According to r²SCAN, crystalline AuRu on top of a-HfSiO4, interfacial oxygen 7 nm⁻² (remark: a learned potential made the glass) has a work function of the separated electrode of 5.921 eV and an unrelaxed work of separation of 1.541 J/m^2.

According to r²SCAN with HSE06 band edges, PtGe2 on InP(001) (remark: this method failed a lab check: a barrier's change between two contacts on one III–V crystal; this method failed a lab check: a barrier's change between two nitrides or other such compounds on Si or Ge) has an n-type barrier height of 0.59 eV and a p-type barrier height of 0.75 eV.